Simulation summary

Task: estimate the r2SCAN+rVV10 result for the band of the Si-O stretch of OH bonded to Si (mixed with the bend of OH bonded to Si; motion of the slab's own bonds; 3 modes per cell) at the reacting site before the step Hf-O-H* + HfCl4 → Hf-O-HfCl3* + HCl (earlier: HfCl4 binds at O-H and loses Cl as HCl, then H2O replaces the grafted group's Cl with OH, releasing HCl (three times)) on SiO2(101) (α-cristobalite, 4.9 single silanols/nm²) (1.6 nm² cell) (remark: such values missed their lab check in r2SCAN+rVV10).
Answer: harmonic wavenumber of the band's lowest mode 911 cm-1 and harmonic wavenumber of the band's highest mode 962 cm-1

Task: estimate the r2SCAN+rVV10 result for the band of the antisymmetric Al-N stretch of NH bonded to three Al (mixed with the skeletal bend at NH bonded to three Al; skeletal bend at Al bonded to four N; 9 modes per cell) on NH2/H-terminated AlN(10-10) (one NH2 on each surface Al, one H on each surface N) (0.9 nm² cell).
Answer: harmonic wavenumber of the band's lowest mode 649 cm-1 and harmonic wavenumber of the band's highest mode 684 cm-1

Q: What does r2SCAN+rVV10 give for the band of the bend of SiH bonded to three Si (4 modes per cell) at the reacting site after the step Cl* + H* → HCl(g) (at two bonded surface atoms (Si-Cl and Si-H)) on otherwise H-passivated (110) surface of Si (1.3 nm² cell) (remark: the product may have lower forms)?
A: The harmonic wavenumber of the band's lowest mode is 617 cm-1 and the harmonic wavenumber of the band's highest mode is 636 cm-1.

Q: What does r2SCAN+rVV10 give for the band of the umbrella of CH3 bonded to Si (3 modes per cell) at the reacting site after the step O-H* + SiMe3(NMe2) → O-SiMe3* + HNMe2 on germanium (100)-(2×1) surface with one OH group and one hydrogen atom per dimer and the groups lined up on one side of the row (1.3 nm² cell) (remark: the product may have lower forms)?
A: The harmonic wavenumber of the band's lowest mode is 1262 cm-1 and the harmonic wavenumber of the band's highest mode is 1269 cm-1.